First-principles data

compound & symmetry & system & method & computed bandgap [eV] & lab value \\
\hline
H4SnP2F2 & C2/m & -1% biaxial strain in the (001) plane & TASK & 2.42 & - \\
CN & Pnnm & -3% biaxial strain in the (010) plane & DFT-HSE06 & 5.61 & - \\
Sr3Al2O6 & I4/mmm & +0.8% biaxial strain in the (001) plane & DFT-HSE06 & 3.61 & unstrained Sr3Al2O6 (Pa-3): band gap 6.3 eV \\
Li4Ge4AsP3 & R3m & - & DFT-HSE06 & 0.72 & - \\
ordered Mg$_{0.5}$Cd$_{0.5}$O & I-42d, no. 122 & at p = 12 GPa & DD-r2SCANH & 4.05 & - \\
BaRhAg2 & R-3m & - & HSE03+SOC & 0.00 & - \\
In2GaAl2N5 & R3m & +1% uniaxial strain along [1-100] & DFT-r2SCAN & 1.17 & - \\
Ag$_{2}$RuW & Cmcm, no. 63 & - & DFT-r2SCAN & 0.00 & - \\
CoSc$_{4}$ & I4/m, no. 87 & under biaxial strain of -0.5% in the (100) plane & DFT-PBEsol & 0.00 & - \\
In$_{2}$B$_{3}$As$_{2}$Sb$_{3}$ & R3m, no. 160 & - & DFT-HSE06 & 0.00 & - \\
ordered Sc$_{0.75}$Al$_{0.25}$N & Cmmm, no. 65 & (001) biaxial strain, ε$_{∥}$ = -1.5%, ε$_{⊥}$ = 0 & M05-2X & 4.06 & - \\
zincblende BeSe & - & - & DD-PBE0 & 3.64 & band gap 4.0 eV \\
GeS$_{2}$ & P4$_{2}$/mnm, no. 136 & - & DFT-HSE06 & 0.15 & GeS2 (amorphous): optical gap 3.07 eV \\
AlGa$_{3}$N$_{3}$As & Pm, no. 6 & under biaxial strain of +2.4% in the (001) plane & DFT-PBEsol & 0.00 & - \\
GaBP2 & P-4m2 & +1.6% uniaxial strain along [100] & evGW@r2SCAN & 1.54 & - \\
LaNiGa5 & P4/mmm & - & DFT-HSE06 & 0.00 & - \\